Simulation summary

(0 0 1)-oriented monoclinic Ga2 Mg5 surface in C2/c, no. 15, 4.5-Å-thick slab / MACE-MPA-0 (machine-learned potential) / surface energy: 0.7 J/m2